First-principles data

Q: What does DFT (LDA) give for wurtzite Zn0.67Mg0.33O alloyed with Be at 4.17% of the cation sites (unstressed, disorder represented by a single Zn30Mg16Be2O48 quasirandom cell) (remark: the same calculation in r2SCAN+rVV10 missed its lab check)?
A: The high-frequency dielectric constant perpendicular to the c axis is 3.93 and the ε∞ (E ∥ c) is 4.01.

Q: What does DFT (r2SCAN) give for Ca and Zr co-doped wurtzite GaN (16.7% and 16.7% of cation sites, respectively) (film orientation (0001), -2% biaxial strain, Ga32Ca8Zr8N48 simulation cell, one quasi-random structure) (remark: the same calculation in r2SCAN+rVV10 missed its lab check)?
A: The high-frequency dielectric constant perpendicular to the c axis is 5.88 and the ε∞ (E ∥ c) is 6.05.

Q: What does r2SCAN+rVV10 give for vacancy-compensated Li-doped wurtzite ZnO (Li on 4.17% of cation sites, vacancies on 2.08% of O sites) (unstressed, disorder represented by a single Zn46Li2O47 quasirandom cell) (remark: this method missed its lab check)?
A: The high-frequency dielectric constant perpendicular to the c axis is 4.32 and the ε∞ (E ∥ c) is 4.36.

Task: estimate the DFT (r2SCAN) result for wurtzite ZnO alloyed with Cd at 8.33% of the cation sites (film orientation (0001), 0% biaxial strain, Zn44Cd4O48 simulation cell, one quasi-random structure) (remark: the same calculation in r2SCAN+rVV10 missed its lab check).
Answer: high-frequency dielectric constant perpendicular to the c axis 4.52 and ε∞ (E ∥ c) 4.58

Task: estimate the DFT (r2SCAN) result for hexagonal wurtzite GaN with 8.33% anion-site P doping (fully relaxed Ga48P4N44 supercell) (remark: the same calculation in r2SCAN+rVV10 missed its lab check).
Answer: high-frequency dielectric constant perpendicular to the c axis 5.84 and ε∞ (E ∥ c) 6.12

Task: estimate the hybrid DFT (HSE06) result for Be and Zr co-doped wurtzite GaN (25% and 25% of cation sites, respectively) (unstressed, disorder represented by a single Ga24Be12Zr12N48 quasirandom cell) (remark: the same calculation in r2SCAN+rVV10 missed its lab check).
Answer: high-frequency dielectric constant perpendicular to the c axis 5.71 and ε∞ (E ∥ c) 5.83

Task: estimate the r2SCAN+rVV10 result for Mg and W co-doped wurtzite GaN (12.5% and 4.17% of cation sites, respectively) (unstressed, disorder represented by a single Ga40Mg6W2N48 quasirandom cell) (remark: this method missed its lab check).
Answer: high-frequency dielectric constant perpendicular to the c axis 5.57 and ε∞ (E ∥ c) 5.84

Task: estimate the DFT (r2SCAN) result for Li and Ta co-doped wurtzite GaN (4.17% and 4.17% of cation sites, respectively) (unstressed, disorder represented by a single Ga44Li2Ta2N48 quasirandom cell) (remark: the same calculation in r2SCAN+rVV10 missed its lab check).
Answer: high-frequency dielectric constant perpendicular to the c axis 5.49 and ε∞ (E ∥ c) 5.69